crystal	case	theory	remark	interlayer electrostatic potential difference (top minus bottom, averaged over each layer's atoms) [mV]
bilayer of GaSe-type GaInSe2 (Se-In-Ga-Se from the bottom) on GaSe-type GaInSe2 (Se-Ga-In-Se from the bottom) in AbbA BccB stacking	stacking listed bottom to top, anions in uppercase	HSE06 on r2SCAN+rVV10 geometries	not checked against measurements	-5.7
parallel bilayer of GaSe-type InS in AbbA BccB stacking	stacking listed bottom to top, anions in uppercase	HSE06 on r2SCAN+rVV10 geometries	not checked against measurements	19.1